DFT results

Crystal & Case & Functional & Remark & Quadrupole coupling C_Q of ¹⁷O [MHz] \\
\hline
InGaZnO$_{4}$ in the amorphous phase & O atom (bonded to 2 In, 1 Ga and 1 Zn; 2.78 Å from the defect) at interstitial H (charge +1; as a hydroxyl; nearest metals Ga at 2.6 Å, In at 2.6 Å, Zn at 2.6 Å, Zn at 2.9 Å and Ga at 3.2 Å) & LAK on r²SCAN geometries & such values missed their lab check; a learned potential made the glass; includes a lasting rearrangement of the glass & -0.70 \\